Computed values

According to ωB97X-D3(BJ), the gas-phase silylation Pt(CH3)2(cod) + Si2H6 → Pt(SiH3)(CH3)(cod) + SiH3CH3 (cod: 1,5-cyclooctadiene) has a Pt-Si distance (new bond in the first product) of 2.31 Å, a Pt-Si Mayer bond order (new bond in the first product) of 0.96, a Hirshfeld charge on the Pt in the first product of 0.25 e, a Si-C distance (new bond in the second product) of 1.87 Å, a Si-C Mayer bond order (new bond in the second product) of 1.10 and a Hirshfeld charge on the Si in the second product of 0.31 e.